HSE06 gives interstitial Si near the interface of SiO2 on Si3N4 (6.6 Å into the amorphous Si3N4 from interface 2, bonded to 4 N at charge +4, bonded to 1 H + 2 N + 1 Si at charge -2) (remark: one site in one model; a metastable level; includes a wider rearrangement of the stack; its rebonding leaves an atom further out short of a bond; the defect moves or rebonds away from this site; not converged with the cell's size; this method missed its lab check) a Fermi level above the amorphous Si₃N₄ VBM at which charge states +4 and +3 have equal formation energy of 1.18 eV, a depth of the (+4/+3) defect level below the conduction band edge of amorphous Si₃N₄ of 3.26 eV, a Fermi level above the amorphous SiO₂ VBM at which charge states +4 and +3 have equal formation energy of 3.53 eV and a depth of the (+4/+3) defect level below the conduction band edge of amorphous SiO₂ of 3.95 eV.